DFT results

Ag5BiF8 in I-4m2, holes
functional: r²SCAN+SOC
remark: The holes are so heavy that they may hop rather than move in bands, which the calculation assumes
max. power factor/τ (T = 300 K): 12 ×10¹⁰ W/(m K² s)
max. power factor/τ (T = 600 K): 14 ×10¹⁰ W/(m K² s)
max. power factor/τ (T = 900 K): 14 ×10¹⁰ W/(m K² s)